[r2SCAN meta-GGA] Ca2Cu2Sn (#15): K0 = 56 GPa